formula & space group & theory & result \\
\hline
hexagonal Mo$_3$NH$_2$ & P$\bar{6}$m2, no. 187 & r2SCAN meta-GGA & magnetic moment 0.00 μB per atom \\
Sc2WTe5 & P-1 & r²SCAN+rVV10 & formation energy -0.91 eV per atom \\
tetragonal Ru$_2$Ag$_3$As$_5$ & I4/mmm, no. 139 & r²SCAN+rVV10 & volume 17.4 Å³ per atom \\
monoclinic RuAl$_2$Sn$_4$ & C2, no. 5 & r2SCAN meta-GGA & density 5.77 g/cm³; energy above competing phases 80 meV/atom; cohesive energy 4.04 eV/atom; states at Fermi level 0.16 per eV per atom \\